First-principles data

1. bulk polar orthorhombic (Pca21) HfO2: r2SCAN on r2SCAN+rVV10 geometries (remark: not checked against measurements) energy measured from that of the bulk P21/c monoclinic structure 61.7 meV per cation